formula & space group & system & method & E$_{surf}$ [J m-2] \\
\hline
Y$_4$GeS$_3$ & Pm$\bar{3}$m, No. 221 & (100) face & r2SCAN meta-GGA & 0.7 \\
PbB$_4$O$_7$ & Pmn2$_1$, No. 31 & (100) face & r2SCAN+rVV10 & 1.2 \\